In$_{2}$Au$_{4}$Na (I4/mcm); isotropic Eliashberg theory in PBEsol; superconducting temperature by isotropic Eliashberg theory 0.2 K
ZnTi$_{2}$N (Cmcm); DFT (r2SCAN); density 5.77 g/cm³; energy above competing phases -8 meV/atom; cohesive energy 5.08 eV/atom; states at Fermi level 0.52 per eV per atom
Y$_{3}$SiTe$_{2}$ (Immm); r2SCAN+rVV10; bulk modulus 67 GPa
Nd2O2(CO3) (Cmcm); r2SCAN+rVV10; volume 13 Å³ per atom
ordered GaTe$_{0.75}$S$_{0.25}$ (P6$_{3}$mc); r2SCAN+rVV10; density 5.12 g/cm³; energy above competing phases 58 meV/atom; cohesive energy 3.29 eV/atom
Ag3Pb2Cl7 (Cm); DFT (r2SCAN); electronic permittivity by r2SCAN 4.67
Al8SbAs7 (F-43m); r2SCANh (remark: without LO-TO splitting); top optical phonon 398 cm⁻¹
Ca2MnTiO6 (P21/c); Boltzmann equation in r2SCAN; share of the lattice thermal conductivity that is tunnelling between modes at 300 K by the Boltzmann equation in r2SCAN 13.58 %; mean width of the phonons, as a share of their frequency, at 300 K by the Boltzmann equation in r2SCAN 2.11 %
MgTiN2 (R-3m); r2SCAN, of the electrons alone, at long wavelengths; birefringence 0.795; refractive index 3.161
arsenopyrite-type FeAsTe; Boltzmann equation in r2SCAN+rVV10; share of the lattice thermal conductivity that is tunnelling between modes at 300 K by the Boltzmann equation in r2SCAN 0.54 %; ratio of the best direction's lattice thermal conductivity to the worst's at 300 K by the Boltzmann equation in r2SCAN 1.29; lattice thermal conductivity in its worst direction at 300 K by the Boltzmann equation in r2SCAN 16.60 W/(m K); mean width of the phonons, as a share of their frequency, at 300 K by the Boltzmann equation in r2SCAN 0.32 %; mean lattice thermal conductivity at 300 K by the Boltzmann equation in r2SCAN 19.34 W/(m K)
Zr7SiO16 (Imm2), no spin; DFT (r2SCAN); volume 12 Å³ per atom
Mo$_{3}$V$_{2}$TiB$_{4}$ (Amm2); DFT (r2SCAN); product of λ and the phonons' mean square energy 394 meV²; logarithmic mean energy of the phonons that couple in r2SCAN, with any correction for spin-orbit coupling 34.3 meV
monoclinic silver carbonate; an optimally tuned hybrid with spin-orbit coupling; calculated band gap 3.1 eV [observed: band gap = 2.5 eV (monoclinic)]
Au$_{2}$Hf (I4/mmm); DFT (r2SCAN) (remark: the magnetic order is undecided); largest atomic moment 0.09 μB; magnetisation 0.04 T; size of the spin polarisation at Fermi level 27 %; lead of parallel spins over the best other order 4 meV per magnetic atom
Te$_{2}$O$_{5}$ (ditellurium pentoxide) (P2$_{1}$); DD-r2SCANH with spin-orbit coupling; excess of the least direct gap over the band gap by DD-r2SCANH 0.25 eV
W$_{2}$Ti$_{3}$O$_{12}$ (Pbcn); DFT (r2SCAN); bulk modulus 62 GPa